In2CdSe4 [I-42m, no. 121] by r²SCAN+rVV10 → mean Bader effective charge QB of Cd 0.77 e, mean Bader effective charge QB of In 1.13 e, mean Bader effective charge QB of Se -0.76 e
Ba2FeV2O9 [P21/m] by HSE06 → computed min. direct gap 1.80 eV
InZnCu2 [P4/mmm, no. 123] by r²SCAN → mean Cu Bader volume 13.6 Å^3, mean Zn Bader volume 12.5 Å^3, mean In Bader volume 18.3 Å^3
Ta4ZnGe [P4/mcc] by r²SCAN → distance between nearest germanium atoms 2.56 Å, distance between nearest zinc atoms 2.56 Å, Ta–Zn nearest-neighbor distance 2.66 Å
Rh5Ga4Al [P4/mmm] by r²SCAN → mean Bader effective charge QB of Rh -0.95 e, mean Bader effective charge QB of Ga 0.66 e, mean Bader effective charge QB of Al 2.09 e
SrZnSe2O6 [P21/c, no. 14] by r²SCAN → computed derivative of the smallest direct gap with respect to ln V 1.04 eV, bulk modulus B 29.8 GPa
C6H4Cl2N2Ni [Pnma, no. 62] by r²SCAN+rVV10 (remark: elastically unstable) → stiffness matrix element C11 36.2 GPa, stiffness matrix element C12 10.7 GPa, stiffness matrix element C13 12.2 GPa, stiffness matrix element C22 47.6 GPa, stiffness matrix element C23 6.1 GPa, stiffness matrix element C33 39.4 GPa
CrCs2Cl4F2 [C2/m, no. 12] by r²SCAN+U+rVV10 shifted to the HSE06 gap → computed energy difference ΔE (absorption onset minus band gap) 0.14 eV, direct-transition absorption onset at α = 10 × 10⁴ cm⁻¹ 2.58 eV, α at 589 nm (direct transitions only) 1.9 per μm, ideal solar cell efficiency η (thickness L = 0.5 μm, direct absorption) 20.0 %